Within HSE06 on r2SCAN+rVV10 geometries, a vacuum-separated HfO₂ (011) slab containing 8 cation planes and constructed from the non-centrosymmetric orthorhombic structure (space group Pca2_1) (polar c axis, +1.5% in-plane biaxial strain, 1 OH⁻ on the P+ face and 1 H⁺ on the P− face per 38 Å²) (remark: not checked against measurements; the bare film is only metastable; sensitive to the arrangement of H) is found to have an IE shift vs. bare film (from bulk Ev, avg. of both faces) of 0.53 eV.